Computed values

Calculations on Ga–As bond cleavage in Ga(OH)2(H2O)-AsH2 (a cluster model of GaAs) by HCl in aqueous solution (reactants plus 3 explicit H2O, preformed etchant complex conc. 1 M, incoming group attaches to the metal first) with ωB97M-V/SMD//B3LYP-D4 (remark: this method missed its lab check; the change with temperature is unreliable; the metal has fewer neighbors than in many solids, so may react far more easily than its film; the metal may hold too few waters; ωB97M-V's barriers on metals are below measured ones) yield a Gibbs energy barrier at 80 °C (largest rise from the reactants or any minimum reached first) of 82.8 kJ/mol and a log10 of the Eyring rate per bond in s⁻¹ (80 °C, 1 mol/L of preassociated etchant) of 0.6.
With ωB97M-V/SMD//B3LYP-D4, we obtain for aqueous Sn–N bond cleavage by H2O in SnF3-NHSn(OH)3 (oxidized Sn nitride surface cluster) (+3 explicit H2O, pure H2O, hydrolysis) (remark: this method missed its lab check; the change with temperature is unreliable; the metal has fewer neighbors than in many solids, so may react far more easily than its film; the metal may hold too few waters; ωB97M-V's barriers on metals are below measured ones; forms with a further bridge, which can be much lower, were left out) a Gibbs energy barrier at 80 °C (largest rise from the reactants or any minimum reached first) of 84.1 kJ/mol, a log10 of the Eyring rate per bond in s⁻¹ (80 °C, in pure water) of 0.4, a Gibbs energy barrier at 160 °C (largest rise from the reactants or any minimum reached first) of 84.2 kJ/mol and a log10 of the Eyring rate per bond in s⁻¹ (160 °C, in pure water) of 2.8.
Calculations on the aqueous cleavage of the Sn-O bond of Sn(OH)3-OSn(OH)3 (a cluster model of SnO2) by H3PO4 (no further explicit waters, etchant at 1 mol/L, a path on which the metal first binds the new group) with ωB97M-V/SMD//B3LYP-D4 (remark: this method missed its lab check; the change with temperature is unreliable; the metal has fewer neighbors than in many solids, so may react far more easily than its film; the metal may hold too few waters; ωB97M-V's barriers on metals are below measured ones; forms with a further bridge, which can be much lower, were left out) yield a Gibbs energy barrier at 80 °C (largest rise from the reactants or any minimum reached first) of 45.1 kJ/mol, a log10 of the Eyring rate per bond in s⁻¹ (80 °C, 1 mol/L of etchant) of 6.2, a Gibbs energy barrier at 160 °C (largest rise from the reactants or any minimum reached first) of 46.1 kJ/mol and a log10 of the Eyring rate per bond in s⁻¹ (160 °C, 1 mol/L of etchant) of 7.4.
With ωB97M-V/SMD//B3LYP-D4, we obtain for the aqueous cleavage of the In-O bond of In(OH)2(H2O)-OIn(OH)2(H2O) (a cluster model of In2O3) by acetic acid (3 further explicit waters, etchant at 1 mol/L, a path on which the metal first binds the new group) (remark: this method missed its lab check; the change with temperature is unreliable; the metal has fewer neighbors than in many solids, so may react far more easily than its film; the metal may hold too few waters; ωB97M-V's barriers on metals are below measured ones; forms with a further bridge, which can be much lower, were left out) a Gibbs energy barrier at 80 °C (largest rise from the reactants or any minimum reached first) of 39.0 kJ/mol and a log10 of the Eyring rate per bond in s⁻¹ (80 °C, 1 mol/L of etchant) of 7.1.
Calculations on the aqueous Si-Si bond oxidation reaction SiH(SiH3)2-SiH3 + H2O2 (cluster model of silicon) (2 additional explicit water molecules, 1 M etchant, stepwise oxidation) with ωB97M-V/SMD//B3LYP-D4 (remark: this method missed its lab check; the change with temperature is unreliable) yield a Gibbs energy barrier at 80 °C (largest rise from the reactants or any minimum reached first) of 139.7 kJ/mol and a log10 of the Eyring rate per bond in s⁻¹ (80 °C, 1 mol/L of etchant) of -7.8.
Calculations on the aqueous cleavage of the Si-O bond of Si(CH3)(OH)2-OSiH3 (a cluster model of a low-k organosilicate) by F⁻ (6 further explicit waters, etchant at 1 mol/L, associative path) with ωB97M-V/SMD//B3LYP-D4 (remark: this method missed its lab check; the change with temperature is unreliable) yield a Gibbs energy barrier at 80 °C (largest rise from the reactants or any minimum reached first) of 68.6 kJ/mol and a log10 of the Eyring rate per bond in s⁻¹ (80 °C, 1 mol/L of etchant) of 2.7.
Calculations on aq. ClO⁻ oxidation of GeH(OH)2-SiH3 (Ge-Si bond, cluster model for SiGe) (3 additional explicit water molecules, 1 M etchant, stepwise oxidation) with ωB97M-V/SMD//B3LYP-D4 (remark: this method missed its lab check; the change with temperature is unreliable; only the oxidant's O transfer was searched, and its Cl transfer may be much faster; ωB97M-V's barriers for Ge and SiGe are far above those from measured etch rates) yield a Gibbs energy barrier at 80 °C (largest rise from the reactants or any minimum reached first) of 62.0 kJ/mol and a log10 of the Eyring rate per bond in s⁻¹ (80 °C, 1 mol/L of etchant) of 3.7.
Calculations on the aqueous oxidation of the Ge-Ge bond of GeH2(GeH3)-GeH3 (a cluster model of germanium) by HO2⁻ (4 further explicit waters, etchant at 1 mol/L, one-step oxidation) with ωB97M-V/SMD//B3LYP-D4 (remark: this method missed its lab check; the change with temperature is unreliable; probably too high, as this functional overestimates saddles with a long O-O bond; ωB97M-V's barriers for Ge and SiGe are far above those from measured etch rates) yield a Gibbs energy barrier at 80 °C (largest rise from the reactants or any minimum reached first) of 132.2 kJ/mol and a log10 of the Eyring rate per bond in s⁻¹ (80 °C, 1 mol/L of etchant) of -6.7.
With ωB97M-V/SMD//B3LYP-D4, we obtain for the aqueous cleavage of the Si-O bond of Si(OH)3-OB(OH)3⁻ (a cluster model of borosilicate glass) by H3PO4 with H3O⁺ (explicit solvation by 3 extra waters, 1 molar etchant in preassociated form, associative channel) (remark: this method missed its lab check; the change with temperature is unreliable) a Gibbs energy barrier at 80 °C (largest rise from the reactants or any minimum reached first) of 57.8 kJ/mol, a log10 of the Eyring rate per bond in s⁻¹ (80 °C, 1 mol/L of preassociated etchant) of 4.3, a Gibbs energy barrier at 160 °C (largest rise from the reactants or any minimum reached first) of 60.0 kJ/mol and a log10 of the Eyring rate per bond in s⁻¹ (160 °C, 1 mol/L of preassociated etchant) of 5.7.
With ωB97M-V/SMD//B3LYP-D4, we obtain for Hf–O bond cleavage in Hf(OH)2F-OHf(OH)3 (a cluster model of HfO2) by H3PO4 in aqueous solution (3 additional explicit water molecules, 1 M etchant, pathway in which the metal first binds the incoming group) (remark: this method missed its lab check; the change with temperature is unreliable; the metal has fewer neighbors than in many solids, so may react far more easily than its film; the metal may hold too few waters; ωB97M-V's barriers on metals are below measured ones; forms with a further bridge, which can be much lower, were left out) a Gibbs energy barrier at 80 °C (largest rise from the reactants or any minimum reached first) of 53.9 kJ/mol, a log10 of the Eyring rate per bond in s⁻¹ (80 °C, 1 mol/L of etchant) of 4.9, a Gibbs energy barrier at 160 °C (largest rise from the reactants or any minimum reached first) of 57.7 kJ/mol and a log10 of the Eyring rate per bond in s⁻¹ (160 °C, 1 mol/L of etchant) of 6.0.
With ωB97M-V/SMD//B3LYP-D4, we obtain for the SiF3-C6H5 cluster (modelling a low-k film, as deposited or after a plasma) undergoing Si-C bond cleavage by HF in water (explicit solvation by 3 further H2O, 1 mol dm⁻³ etchant, by an associative mechanism) (remark: this method missed its lab check; the change with temperature is unreliable) a Gibbs energy barrier at 80 °C (largest rise from the reactants or any minimum reached first) of 121.5 kJ/mol and a log10 of the Eyring rate per bond in s⁻¹ (80 °C, 1 mol/L of etchant) of -5.1.
With ωB97M-V/SMD//B3LYP-D4, we obtain for the cleavage of the Si-N bond in Si(NH2)3-NH2 (Si3N4 cluster model) by aqueous HF in the presence of H3PO4 (explicit solvation by 3 extra waters, 1 molar etchant in preassociated form, associative channel) (remark: this method missed its lab check; the change with temperature is unreliable; another of the molecules may react from a side branch more easily; ωB97M-V's Si-N barriers are far below those from measured etch rates) a Gibbs energy barrier at 80 °C (largest rise from the reactants or any minimum reached first, even off the path) of 40.3 kJ/mol, a log10 of the Eyring rate per bond in s⁻¹ (80 °C, 1 mol/L of preassociated etchant) of 6.9, a Gibbs energy barrier at 160 °C (largest rise from the reactants or any minimum reached first, even off the path) of 40.6 kJ/mol and a log10 of the Eyring rate per bond in s⁻¹ (160 °C, 1 mol/L of preassociated etchant) of 8.1.